Calculated properties

Q: What does r²SCAN + SOC give for S [P2$_1$2$_1$2$_1$]?
A: The magnitude of the valence-band spin splitting is 3 meV and the spin-splitting energy ΔE (CB) is 0.00 meV.

Q: What does r²SCAN give for Sc$_4$TcTl$_3$ [P4/mmm]?
A: The shortest Sc–Tc distance is 2.81 Å and the shortest Sc–Tl distance is 3.09 Å.